{"compound": "HfSi", "space_group": "Cmcm", "method": "SOGGA", "density of states within about 0.2 eV of the Fermi level [states/eV per atom]": 0.258, "mean Fermi velocity [10⁵ m/s]": 5.393}
{"compound": "Ga2Mn2Ge", "space_group": "P-3m1", "method": "HSE06 hybrid DFT", "calculated band gap [eV]": 0.00}